First-principles data

compound	symmetry	method	electron effective mass [m0]
Hf4As2O4BrCl	P1, No. 1	GGA-PBE	0.99